Calculated properties

amorphous InGaZnO4, Ga atom (bonded to 4 O; 2.25 Å from the defect) at interstitial H (charge -1; as a hydroxyl; nearest metals Ga at 2.2 Å, Ga at 2.5 Å, Ga at 2.7 Å, Zn at 2.8 Å and In at 3.0 Å); DFT-r2SCAN (remark: such values missed their lab check; a learned potential made the glass; metals trap two of the electrons, and in HSE06 such forms are almost never as stable as charge +1; includes a lasting rearrangement of the glass); quadrupole coupling C_Q of ⁷¹Ga: 13.9 MHz; field-gradient asymmetry η: 0.65